{"compound": "Cs2NaInCl6", "space_group": "Fm-3m", "method": "MACE-MPA-0 (machine-learned potential)", "formation enthalpy [eV/atom]": -1.79}